First-principles data

[r²SCAN+SOC] Ca8Mg2Rh (C2/m), (001) face, 20.1 Å film: vacuum work function = 2.87 eV
[MS-B86bl] Co3Cu (P4/mmm): near-Fermi-level density of states (DOS, window half-width ≈ 0.2 eV) = 0.671 states/eV per atom, average Fermi velocity = 3.956 10⁵ m/s, spin polarization near the Fermi level = -60.49 %, maximum spin magnetic moment on a single atom = 1.776 μ_B